compound; system; theory; remark; principal component of A(¹⁷O) with the smallest absolute value [MHz]; ¹⁷O HFC principal value A_ii (second largest in magnitude) [MHz]; largest-magnitude principal value of the ¹⁷O hyperfine tensor [MHz]; A_iso^core(¹⁷O) [MHz]
m-zirconium dioxide; point defect In_{Zr}, charge +1, spin 1, about C1 symmetry, nucleus: O with 2 Zr at 2.17 to 2.32 Å and 1 In at 2.21 Å, with the most spin; HSE06; a lower, rearranged state exists; 37.3; 40.6; -148; 54.3